Computed values

When ordered Ga0.5Al0.5NO4 (space group C2) is calculated with B3LYP, the calculated band gap is 6.48 eV.
We ran WC on YAlZrO5 (space group Amm2) (under 6 GPa pressure) and found that its calculated band gap is 3.57 eV.